When Ni substituting for Pt (site 1 of 3) in Pt5Al (Cmmm) (1 in 30) is calculated with r2SCAN meta-GGA, the density of states within about 0.4 eV of the Fermi energy is 0.655 states/eV per atom, the spin polarization near EF is -4.76 %, the total spin magnetic moment of the cell is 2.067 μB and the highest spin magnetic moment among all atomic sites is 0.944 μB. We ran MACE-MPA-0 (machine-learned potential) on neutral antisite indium on the gallium sublattice in GaIn3La3 (#2) (28-atom supercell, referenced to the pure elements) and found that its E_form is 0.21 eV. We ran HSE12s on a neutral Ba interstitial in Ba4SrSn3O12 (Im-3m) (40-atom cell) and found that its density of states within about 0.4 eV of the Fermi energy is 0.506 states/eV per atom. When a rock-salt potassium bromide(001) slab (16.4 Å thick) is calculated with mTASK, the ionisation energy is 6.32 eV. Experimentally, KBr (Fm-3m) has an ionisation energy of 8.37 eV (photoelectric threshold). We ran GGA-PBEsol on neutral antisite indium on the phosphorus sublattice (site 4 of 6) in GaIn7P6As2 (#6) (32-atom supercell, referenced to the pure elements) (remark: doubtful) and found that its E_form is 2.05 eV. We ran HSE06 hybrid DFT on an iron-for-copper substitution (next to 4 Ag and 8 Al) in Al12Cu3Ag (#69) (on 1 of 6 sublattice sites) and found that its density of states within about 0.4 eV of the Fermi energy is 0.267 states/eV per atom. When a FeTi4(101) slab (#87) (11.0 Å thick) is calculated with rev-vdW-DF2, the density of states within about 0.2 eV of the Fermi energy is 1.193 states/eV per atom. When the (010) surface of KCl2 (C2/m) (8.6 Å film) is calculated with HSE06 hybrid DFT, the EA is 3.23 eV. When a LiC2HO2(010) slab (#2) (9.4 Å thick) is calculated with GGA-PBEsol, the ionisation energy is 6.31 eV. When Co2FeScC (#123) is calculated with GGA-PBEsol, the cell volume per atom is 10.7 Å³ per atom. When a 2D form of ZnSn3O4 (#38) (layer count 3) is calculated with rVV10 (remark: doubtful), the EA is 3.13 eV. We ran mTASK on a carbon-for-nitrogen substitution (site 1 of 6) in AlInSc4N6 (#25) (on 1 of 24 sublattice sites) and found that its total spin magnetic moment of the cell is 1 μB and its highest spin magnetic moment among all atomic sites is 0.326 μB. We ran DSH on a manganese-for-nickel substitution in nickel tantalate (#136) (on 1 of 4 sublattice sites) and found that its calculated largest gap near EF is 4.013 eV, its calculated E_gap (HOMO-LUMO) is 4.013 eV, its total spin magnetic moment of the cell is 11 μB and its highest spin magnetic moment among all atomic sites is 4.445 μB. When MnMg2I4Br2 (#12) is calculated with DD-RSH-CAM, the net magnetic moment μ is 0.56 Bohr magnetons per atom. When a CdMg2Se3(010) slab (#9) (12.7 Å thick) is calculated with N12-SX (remark: doubtful: it includes the strain energy of another functional's geometry), the surface energy σ is 0.39 J/m². We ran HSE06 hybrid DFT on HfZrZn4 (Immm) and found that its calculated Eg is 0.00 eV. When an ErRbO2(11-20) slab (#166) (6.9 Å thick) is calculated with MACE-MPA-0+D3(BJ) (machine-learned potential), the surface energy σ is 1.06 J/m². When tetragonal SrSnO3 (I4/mcm) is calculated with optB88-vdW, the calculated Eg is 1.30 eV. When SrSnO3 (Pnma) is measured, the band gap is 4.0 eV (approximate value). When an InCuAg2S4(100) slab (#82) (5.6 Å thick) is calculated with HSEsol, the calculated lowest direct band-gap energy E_dir is 1.824 eV. We ran HSE06 hybrid DFT on a neutral Fr-on-Rb antisite in FrRb2Ag3Sb2 (R-3m) (32-atom cell, from the pure elements) (remark: doubtful: it includes the strain energy of another functional's geometry) and found that its E_form is 0.27 eV. We ran GGA-PBEsol on a neptunium dihydride(111) slab (#225) (14.8 Å thick) (remark: not the ground state) and found that its density of states within about 0.2 eV of the Fermi energy is 1.505 states/eV per atom, its spin polarization near EF is 80.95 % and its highest spin magnetic moment among all atomic sites is 3.031 μB. We ran r2SCAN meta-GGA on an Al4CoIr2(0001) slab (#166) (19.9 Å thick) and found that its average nearest-neighbor distance ⟨dNN⟩ is 2.490 Å, its separation of the film's two opposite outermost atomic planes is 18.13 Å and its closest atom–atom distance is 2.473 Å. When the (101) surface of Ru2ZnAl3 (P4/mmm) (5.8 Å film) is calculated with HSE06 hybrid DFT, the work function φ is 3.92 eV. When an Al2Ga3SbN3As3(10-10) slab (#157) (10.3 Å thick) is calculated with r2SCAN meta-GGA, the average nearest-neighbor distance ⟨dNN⟩ is 2.080 Å, the separation of the film's two opposite outermost atomic planes is 10.55 Å and the closest atom–atom distance is 1.816 Å.